Calculated properties

the fourth intermediate in the aqueous cleavage of the Si-N bond of SiF3-N(SiH3)2 (a cluster model of silicon nitride) by water, 2 further explicit waters, in pure water, associative path; at this point: adduct by ωB97M-V/SMD//B3LYP-D4 → Wiberg bond order (WBO) of the silicon–nitrogen bond to the leaving group 0.44, central Si atomic charge (IAO) 2.00 e, leaving-nitrogen IAO charge -1.12 e, Si–O Wiberg index for the newly created bond 0.71
antipolar o-Hf0.5Zr0.5O2 (Pbca) with 6.25% Er cation substitution compensated by 1.56% vacancies on the O sublattice, film constrained in plane to the (111) net of the polar phase, biaxially strained by +2%, own lowest-energy orientation, alloy modeled by one Hf15Zr15Er2O63 SQS by r2SCAN+rVV10 → effective number of nearest neighbors of O 3.4, average bond length lav of O 2.155 Å
an extra Zn atom in amorphous Ni60Nb40, relaxed from the largest voids, mean over sites by PBEsol on r2SCAN geometries (remark: the same calculation in r2SCAN missed its lab check; a learned potential made the glass; single hops understate the barrier to diffusion) → smallest single-jump activation barrier 1.25 eV
interstitial N2 in amorphous Ga-Zn-O (Ga:Zn = 1:2), EF at the CBM, relative to N2 gas by HSE06 (relaxed in HSE06) (remark: a learned potential made the glass; not checked against measurements; without dispersion) → standard deviation σ of ΔEf(q = 0) over sites adjoining voids 0.28 eV
gaseous NbF5(NMe3)⁻, doublet, anion of: pentafluoro(trimethylamine)niobium by ωB97X-D3(BJ) → zero-point vibrational energy 3.643 eV
hydroxyl-terminated α-Al2O3(0001) at a bridging OH coverage of 15.3 nm⁻², Al atom (bonded to 3 C, and to O of the surface) of intact adsorbed Al2Me6, adsorption density 0.73 nm⁻² by PBEsol ΔSCF on r2SCAN+rVV10 geometries (remark: not checked against measurements; partly dissociated, with a bond stretched by over 18%) → core-level Al 2p3/2 binding-energy shift (relative to Al bonded to 4 C in gaseous Al2Me6) -1.75 eV
gaseous Co(SiClF2)Cl by ωB97M-V//ωB97X-D3(BJ) (remark: a ground state's spin is unsure) → spin-state splitting ΔEDQ = E(doublet) − E(quartet) 30.6 kJ mol⁻¹
silicon-I, sulfur-tin pair (S_Si–Sn_Si), charge +1, spin 1/2, about C3v symmetry, nucleus: Si with 4 Si at 2.36 Å, 5.86 Å from the atom with the most spin, mean of 6 alike by r2SCAN on HSE06 geometries (remark: probably depends on the cell's size) → spin-up minus spin-down electron count in the atom's Voronoi cell 0.007 electrons
otherwise unpassivated GaN(10-10) surface, reaction CH3* + H* → CH4(g) (recombinative desorption) at two bonded surface atoms (B-CH3 and N-H), A = 1.32 nm² per surface cell by r2SCAN+rVV10 → ZPE correction to Ea -0.16 eV, zero-point vibrational energy (ZPVE) correction to the reaction energy for forming the separated products -0.11 eV
Mo in Im-3m, ordered alloy with La on 1 of 16 Mo sites, neutral Mo15La cell of symmetry Pm-3m by PBEsol → lattice constant a_avg expressed for the parent unit cell 3.162 Å
hafnium carbide in Fm-3m, vacancy-mediated palladium diffusion, replacing hafnium, with a hafnium-site vacancy as its partner by optB86b-vdW on r2SCAN geometries (remark: the same calculation in r2SCAN missed its lab check; a lower path may be missing) → diffusion activation energy at constant vacancy concentration 3.38 eV
Rh(acac) adsorbed on Rh(100), acac: acetylacetonate by RPBE//rev-vdW-DF2 (remark: the same calculation in rev-vdW-DF2 missed its lab check) → E_form using solid Rh and CH4, H2O and H2 gases as references 6.95 eV
α-cristobalite SiO2(101) with a single-silanol density of 4.9 nm⁻², band of the Si-O stretch of O bonded to Mg and Si (the higher in wavenumber of 2 such; one mode per cell) at the reacting site before the step Mg-O-H* + Hf(NMe2)4 → Mg-O-Hf(NMe2)3* + HNMe2 (earlier: MgCp2 binds at O-H and loses Cp as CpH, then H2O replaces the grafted group's Cp with OH, releasing CpH), in-plane cell area of 1.6 nm² by PBEsol (remark: not checked against measurements; other bonds also changed, which the equation doesn't show; rough, from few k-points) → total in-plane IR intensity per cell (both components added) 120 km/mol
CN adsorbed on the η2-phase CuAl (001) surface, Al/Cu-terminated, in the b < c < a cell setting, in-plane cell area 1.23 nm² by rev-vdW-DF2 (remark: the surface itself rearranges; at best metastable in rev-vdW-DF2; may be far too high, as forms that rebuild the surface were set aside) → work function for an areal density of 8.1 adsorbates per nm² 6.23 eV, Bader net charge per adsorbed species (mean) at 8.1/nm² -0.91 e, work function for an areal density of 10.6 adsorbates per nm² 6.96 eV, Bader net charge per adsorbed species (mean) at 10.6/nm² -0.89 e
pre-reactive complex for gas-phase ligand exchange between NbH2F3 and BH3 to form NbH3F2 and BH2F, spin singlet by ωB97X-D3(BJ) → d(B–F) for the bond formed by the reaction 3.06 Å, B-F MBO (bond formed on reaction) 0.00
bare RuAl(110), ordered monolayer of the sulfonic acid C6H6O3S (R-SO3H → RSO3* + ½ H2, R = phenyl), 3.19 molecules per nm², 2 per cell by rev-vdW-DF2 (remark: this kind of calculation missed its lab check; r2SCAN+rVV10's magnetism here may be an artefact; a ring has leant over, and binds through its carbons) → film thickness from the topmost atom of the uncoated substrate to the topmost atom of the monolayer, ignoring hydrogen 5.6 Å
S-doped Σ7 (0001) twist grain boundary in hcp Ru, 1 solute atom per 1.33 nm² by r²SCAN (remark: only its sign was checked against measurements) → Rice-Wang strengthening energy per solute atom (positive = strengthening, negative = embrittling), solute in its most stable site on either fracture surface -3.31 eV, areal change in separation energy caused by the solute, for the most favorable site on either fracture surface -0.40 J/m2
gas-phase dissociative electron attachment e⁻ + YH(OEt)2 → YH(OEt) + OEt⁻ by CCSD(T)//ωB97X-D3(BJ) (remark: not checked against measurements) → minimum energy thermochemically required for the reaction at 0 K 3.38 eV
the reaction Ti(CH3)Cl3(g) + 4 SiH2Cl2(g) → TiSi2(s) + 2 SiCl2(g) + CH4(g) + 7 HCl(g) by ωB97M-V with measured sublimation enthalpies and rev-vdW-DF2's formation energy of the solid (remark: this method missed its lab check) → reaction enthalpy at 298 K 6.21 eV
hydroxylated hexagonal La2O3(0001) surface at a coverage of 10.0 OH nm⁻², Si atom (in Cl5Si2; bonded to 2 Cl and Si, and to O of the surface) of the adsorbed product of the step O-H* + Si2Cl6 → O-Si(SiCl3)Cl2* + HCl (SiCl3 = trichlorosilyl), adsorption density 0.83 nm⁻² by PBEsol ΔSCF on r2SCAN+rVV10 geometries (remark: not checked against measurements; one of several forms of this termination; the surface is metastable, as it has a lower form; the product may have lower forms; a little less sure, as it converged slowly) → Si 2p3/2 binding energy shift relative to Si bonded to 3 Cl and Si in gas-phase Si2Cl6 -3.71 eV
ordered Hf0.5Zr0.5O2 in Pc, vacancy-vacancy pair (V_O–V_Zr), on the O sublattice with 2 Hf and 2 Zr neighbours, average bond length 2.19 Å, total magnetization 0 μB for q = +2 and 1 μB for q = +1, in a metastable structure at q = +1 by HSE06 (remark: a lower electronic state was found; one vibration describes it poorly; from an extrapolated curve; such values missed their lab check) → Huang–Rhys S of the final charge state +1 after a vertical transition at the geometry of charge state +2 140
hydroxylated monoclinic HfO2(-111), with 2.3 terminal OH and 2.3 bridging OH per nm², reaction O-H* + SnI4 → O-SnI3* + HI (first ligand exchange), 1.31 nm² cell by RPBE//r2SCAN+rVV10 (remark: not checked against measurements) → ΔE_ads of the pre-reaction complex (negative when bound) 0.49 eV, ΔE_rxn (separated reactants → separated products) 1.18 eV, pre-desorption reaction energy E_rxn (vs. separated reactants) 1.34 eV, gaseous product desorption energy -0.16 eV
Si dangling bond (backed by three C) with added SH near the interface of nitrided SiO2 on the polar faces of 4H-SiC, 0.7 Å into the 4H-SiC from interface 1 (4H-SiC Si face (0001), SiO2 nitrided) by HSE06 (remark: one site in one model; its depth differs with its charge) → total spin magnetisation in charge state 0 0.00 μB
diniobium nitride in P-31m, fluorine hopping between interstitial positions, 1 bar F2 atmosphere, fastest transport direction, lying in the (001) plane, ideal dilute solution assumed, compound formation excluded by PBEsol + harmonic transition-state theory on rescaled r2SCAN geometries and vibrations (remark: not checked against measurements; one hop wasn't confirmed by a DFT saddle, so a barrier may be higher; beyond the dilute limit, so only a formal value) → log10 permeability in atoms/(m·s) at 100 °C 14.5
amorphous InGaZnO_x (In/Ga/Zn molar ratio 1/3/6), O atom (bonded to 1 Ga and 3 Zn; 2.47 Å from the defect) at an O vacancy with one H 4.2 Å away (charge -1; as H on metal; the missing O was bonded to 1 Ga and 3 Zn; the metals nearest to the vacant site are Zn at 1.4 Å, Zn at 1.4 Å, Zn at 1.6 Å, Zn at 3.4 Å and Zn at 3.4 Å) by r²SCAN (remark: such values missed their lab check; a learned potential made the glass; metals trap two of the electrons, and in HSE06 such forms are almost never as stable as charge +1; the sign means little, as η is near 1) → C_Q (e²qQ/h) of ¹⁷O 3.92 MHz, quadrupolar asymmetry parameter ηQ 0.94
gas-phase complex formed between IrCl(CO)3 and (CH3)2NNH2 before protolysis releases HCl and leaves Ir(CH3N(CH3)NH)(CO)3, spin singlet by ωB97X-D3(BJ) → Ir-Cl bond length (bond that breaks during the reaction) 2.38 Å, Ir-Cl Mayer bond order (bond broken by the reaction) 0.66, H-N bond length (bond that breaks during the reaction) 1.02 Å, H-N Mayer bond order (bond broken by the reaction) 0.97, d(Ir–N) for the bond formed by the reaction 2.43 Å, Ir-N MBO (bond formed on reaction) 0.12
MgO in Fm-3m, Hg on Mg's site, charge -1, spin 1/2, about Oh symmetry, nucleus: Mg with 6 O at 2.10 to 2.13 Å, 2.97 Å from the atom with the most spin, mean of 12 alike by DD-PBE0 on HSE06 geometries → ²⁵Mg nuclear quadrupole coupling constant 2.73 MHz, spin-up minus spin-down electron count in the atom's Voronoi cell 0.004 electrons
β-Si3N4 in P63/m, C on Si's site next to C on Si's site, in its lowest form at each charge by HSE06 (remark: the pair may not be bound; its two charges lie on unlike sites or axes; not checked against measurements) → defect level E(0/-2) − Ev, hydrostatic strain with ΔV/V₀ = -1.5% 3.236 eV, defect level E(0/-2) − Ev, hydrostatic strain with ΔV/V₀ = +1.5% 3.187 eV, Fermi level above EV at which the stable charge state changes between 0 and -2, with -2% biaxial strain in the (001) plane 3.037 eV, Fermi level above EV at which the stable charge state changes between 0 and -2, with +2% biaxial strain in the (001) plane 3.397 eV, (0/-2) charge transition level above the VBM at -1% strain under uniaxial stress along [100], most favorable defect orientation 3.156 eV, (0/-2) charge transition level above the VBM at +1% strain under uniaxial stress along [100], most favorable defect orientation 3.223 eV
monoclinic zirconia, tantalum-vacancy pair (Ta_Zr–V_Zr), defect charge of -3 by r²SCAN → O Bader charge (one atom, 3.2 Å from the defect center) -1.30 e, O Bader charge (one atom, 3.3 Å from the defect center) -1.36 e, Zr Bader charge (one atom, 3.3 Å from the defect center) 2.63 e, O Bader charge (one atom, 3.4 Å from the defect center) -1.35 e, O Bader charge (one atom, 3.5 Å from the defect center) -1.27 e, Zr Bader charge (one atom, 3.6 Å from the defect center) 2.60 e
clean NiO(100), reaction NiCl2(TMEDA)* + 2 H* (on O) → Ni vacancy holding 2 H + NiCl2(TMEDA)(g) (TMEDA = tetramethylethylenediamine) at a top Ni atom (originally bonded to 5 O), surface area of 1.38 nm² per cell by r2SCAN+rVV10 (remark: not checked against measurements) → E_des(etch product) 2.42 eV
aqueous conversion of [Ce(C3H2O4)(OH)(H2O)4]⁺ (distorted pentagonal bipyramidal, singlet, ligand bound by 2 carboxyl O) to [CeO(C3H3O4)(H2O)5]⁺ (pentagonal bipyramidal, singlet, ligand bound by 1 carboxyl O, protonated at carboxyl O), balanced by liquid water; ligand, in any protonation state: malonate by LC-ωPBE-D3(BJ)/SMD//B3LYP-D4 with no outer waters (remark: not checked against measurements) → standard Gibbs energy change (ΔG°, 25 °C) -4.1 kJ mol⁻¹
clean (101) face of TiO2 in the anatase structure, Si atom (bonded to 2 H and 2 Cl) of intact adsorbed SiH2Cl2, adsorption density 0.86 nm⁻² by HSE06 ΔSCF on r2SCAN+rVV10 geometries (remark: not checked against measurements; at best metastable, as a reacted form is lower) → Si 2p3/2 BE shift relative to gas-phase SiH2Cl2 (Si bonded to 2 H and 2 Cl) -0.42 eV